First-principles data

r2SCAN+rVV10 gives NiO2F2 (P-1) (remark: doubtful) a unit cell dimension a of 4.713 Å. r2SCAN gives MgBeZn2Te4 (R3m) (-2.4% biaxial strain in the (10-10) plane) (remark: without LO-TO splitting) a maximum zone-center phonon frequency (no LO-TO splitting) of 485 cm-1. LAK gives AlC₂Ti (P6̄m2, No. 187) a N(E) within ~0.2 eV of E_F of 0.554 states/eV per atom and an avg. Fermi velocity v_F of 3.650 10⁵ m/s. HISS+SOC predicts that Cd₂SSe₃Zn₂ (R3m, No. 160) has a theoretical band-gap energy of 1.91 eV. r2SCAN gives PbSSeSn (R3m, No. 160) (under biaxial strain of -3% in the (0001) plane) an energy difference ΔE with respect to the unstrained lattice of 13.01 meV per atom and an average in-plane normal stress (+ tensile, − compressive) of -2.524 GPa. PBEsol predicts that LaSH (P63/mmc) has a density of 5.495 g/cm³, a mean nearest-neighbor separation of 2.535 Å, a unit cell dimension a of 4.010 Å, a unit-cell edge length c of 7.463 Å and a mean bond length between the La site and its 3 nearest neighbours of 2.315 Å. DD-RSH-CAM predicts that AlNaS₂ (C2/c, No. 15) has a theoretical band-gap energy of 5.57 eV. r2SCAN+D3(BJ)-ATM predicts that Rb₂S₄ScY (P2/m, No. 10) has a lowest optical phonon frequency at Γ (imaginary shown as negative) of 66.62 cm-1, a mean electronic dielectric constant ε_∞ of 4.784 and a direction-averaged n(0) of 2.187. PBEsol gives LiCu2BiS4 (I-42m) (+1.5% biaxial strain in the (001) plane, other dimensions held) (remark: without LO-TO splitting) a maximum zone-center phonon frequency (no LO-TO splitting) of 380 cm-1. HSE12s predicts that GaGeRhRu (F4̄3m, No. 216) (in the unit cell of RuCoGaGe) has a N(E) within ~0.2 eV of E_F of 0.136 states/eV per atom. r2SCAN predicts that CuIrNbRu (Pmmm, No. 47) has a density of 13.18 g/cm³, a mean nearest-neighbor separation of 2.666 Å, a unit cell dimension a of 3.618 Å, a length of lattice vector b of 3.916 Å, a unit-cell edge length c of 3.998 Å and a mean bond length between the Cu site and its 12 nearest neighbours of 2.720 Å. r2SCAN gives AlAsHNa (P6₃mc, No. 186) (uniaxial strain ∥ [112̄0]: -2%) a lowest optical phonon frequency at Γ (imaginary shown as negative) of 59.51 cm-1, a mean electronic dielectric constant ε_∞ of 5.716 and a direction-averaged n(0) of 2.391.